normal spinel Al2MgO4, Gd_Mg center, with the pure elements as reservoirs by r²SCAN with HSE06 band edges (remark: the guest's 4f shell is frozen; not checked against measurements) → formation energy with Fermi level in mid gap -0.04 eV, most stable charge with Fermi level in mid gap 1 e
Al8SbAs7 (space group F-43m), B on Al's site, an ordered alloy, on the 16e site with 3 As + 1 Sb neighbours at a mean 2.49 Å, with the pure elements as reservoirs by HSE06 (remark: not checked against measurements) → formation energy with Fermi level in mid gap 1.93 eV, most stable charge with Fermi level in mid gap 0.00 e, formation energy with Fermi level at valence band top (charge 0) 1.93 eV
ScAl7N8 (space group Cm), Bi on Al's site, an ordered alloy, on the 2a site with 4 N neighbours at a mean 1.91 Å, in the growth that favours it most, with chemical potentials relative to the elements of 0 eV for Bi and -2.23 eV for Al by r²SCAN with HSE06 band edges (remark: the host itself is unstable; the chemical potentials are unsure; not checked against measurements) → formation energy with Fermi level in mid gap 4.55 eV
ordered GeSe0.75S0.25 (space group P-1), Re_Ge center, an ordered alloy, on the 2i site with 1 S + 2 Se neighbours at a mean 2.53 Å, with the pure elements as reservoirs by rev-vdW-DF2 with HSE06 band edges (remark: not checked against measurements) → formation energy with Fermi level in mid gap 2.19 eV, most stable charge with Fermi level in mid gap -1 e
cubic La2O3 (space group Ia-3), Br on O's site, with the pure elements as reservoirs by r²SCAN with HSE06 band edges (remark: not converged with the cell's size; not checked against measurements) → formation energy with Fermi level in mid gap 2.94 eV, most stable charge with Fermi level in mid gap 1 e
ferroelectric NbLiO3 (space group R3c), P_Li center, with the pure elements as reservoirs by HSE06 (remark: not checked against measurements) → formation energy with Fermi level in mid gap -0.67 eV
ordered Ga0.25Al0.75P (space group P-43m), Pt_i center, an ordered alloy, with the pure elements as reservoirs by r²SCAN with HSE06 band edges (remark: a lower state may be missing; not checked against measurements) → formation energy with Fermi level in mid gap 1.49 eV, most stable charge with Fermi level in mid gap 0.00 e
Al7BN8 (space group Cm), Ta_i center, an ordered alloy, with the pure elements as reservoirs by r²SCAN with HSE06 band edges (remark: a lower state may be missing; the guest may have taken a host atom's site; an unsure finite-size correction; not checked against measurements) → formation energy with Fermi level in mid gap 3.48 eV, most stable charge with Fermi level in mid gap 3 e